At the r2SCAN level, the Y-Co-Cu compound Y3CoCu in C2/m shows a minimum Co–Co interatomic distance of 2.19 Å, a minimum Cu–Cu interatomic distance of 2.43 Å and a shortest Y–Co distance of 2.75 Å. At the r²SCAN+rVV10 level, the Ba-Pd-Bi compound BaPd4Bi12 in Im-3 shows an elastic constant C11 of 111 GPa, an elastic constant C12 of 47.6 GPa and an elastic constant C44 of 12.9 GPa. According to r2SCAN, SrMg9Zn3 in C2/m has an occupation n_3d per Zn atom of 10 and a barycentre of the filled part of the Zn 3d band referenced to the Fermi energy of -7.45 eV. At the r²SCAN+U+rVV10 level, the sodium silver chromium bromide NaAgCrBr6 in P312 shows a magnetic moment per atom of 0.22 μ_B/atom. According to r²SCAN+U, the bismuth iron protactinium oxide BiFePaO5 in C2/c has a conduction-band effective mass of 2.50 mₑ. At the r2SCAN level, K3TmSb2O6 in P-3m1 shows an in-plane electron effective mass m*_ab of 0.68 mₑ and a conduction-band effective mass along c of 1.0 mₑ. According to r2SCAN, ordered K1.5Na0.5HfS3 in C2/m has a shortest Hf–S distance of 2.57 Å, a shortest Na–S distance of 2.83 Å and a shortest K–S distance of 3.02 Å. According to r2SCAN, the Pt-Cu-Al compound PtCuAl3 in P21/m has an elastic constant C44 of 54.2 GPa, an elastic constant C55 of 55.0 GPa, an elastic constant C66 of 42.8 GPa, an elastic constant C15 of 3.0 GPa, an elastic constant C25 of 11.6 GPa and an elastic constant C35 of -6.4 GPa.